Computed values

initially clean TiN(100) with 1.4 F atoms added per nm², recoil ejection of TiF from the surface, 8.762 eV center-of-mass recoil of TiF along the outward normal, with its Ti atom 1.83 Å below the highest atom and 5 Ti-N bonds to the substrate, cell area 0.71 nm², T = 0 K, one trajectory by r2SCAN molecular dynamics => upward displacement of the TiF after 10.25 fs 0.51 Å, upward displacement of the TiF after 22 fs 1.04 Å, upward displacement of the TiF after 35.47 fs 1.54 Å, upward displacement of the TiF after 51.57 fs 2.01 Å, upward displacement of the TiF after 74.03 fs 2.50 Å, upward displacement of the TiF after 104.9 fs 3.01 Å